{"formula": "Ge32TeSe31", "sg": "Pm-3m", "xc": "DFT (r2SCAN)", "enthalpy of formation [eV/atom]": -0.1}
{"formula": "HfGe2F8", "sg": "C2/m", "xc": "r²SCAN+D4", "enthalpy of formation [eV/atom]": -3.0}
{"formula": "TiGeO3", "sg": "R-3", "xc": "DFT (r2SCAN)", "enthalpy of formation [eV/atom]": -2.5}
{"formula": "MnSn2O6", "sg": "P4_2/mnm", "xc": "DFT (r2SCAN)", "enthalpy of formation [eV/atom]": -1.9}
{"formula": "spinel MnFe2O4", "sg": "Fd-3m", "xc": "r²SCAN+U+rVV10", "enthalpy of formation [eV/atom]": -1.8, "experiment": "formation enthalpy = -1226 kJ/mol (cubic, 298 K)"}
{"formula": "TaFeB", "sg": "Pnma", "xc": "DFT (r2SCAN)", "enthalpy of formation [eV/atom]": -0.6}
{"formula": "AgCuAl2Te4", "sg": "I-4", "case": "non-spin-polarized", "xc": "HSE06+D3", "enthalpy of formation [eV/atom]": -0.4}
{"formula": "Cu2GeSe2S", "sg": "Imm2", "xc": "DFT (r2SCAN)", "enthalpy of formation [eV/atom]": -0.3}
{"formula": "Ti7Sn16GeO32", "sg": "I222", "xc": "r²SCANh", "enthalpy of formation [eV/atom]": -2.1}
{"formula": "BiNi4O8", "sg": "R-3m", "xc": "DFT (r2SCAN)", "enthalpy of formation [eV/atom]": -1.0}
{"formula": "Sr2CoSi2O7", "sg": "P-421m", "xc": "r²SCAN+U", "enthalpy of formation [eV/atom]": -3.0}
{"formula": "YZn8Ti7F48", "sg": "R-3", "xc": "r²SCAN0", "enthalpy of formation [eV/atom]": -3.4}
{"formula": "SrCa2As2", "sg": "P-3m1", "xc": "DFT (r2SCAN)", "enthalpy of formation [eV/atom]": -1.4}
{"formula": "weberite-type La3TaO7", "sg": "Cmcm", "xc": "hybrid DFT (HSE06)", "enthalpy of formation [eV/atom]": -3.5}
{"formula": "CuCd2GaS4", "sg": "I-42m", "xc": "DFT (r2SCAN)", "enthalpy of formation [eV/atom]": -0.7}
{"formula": "Na3Mn2SbO6", "sg": "C2/m", "xc": "DFT (r2SCAN)", "enthalpy of formation [eV/atom]": -1.9}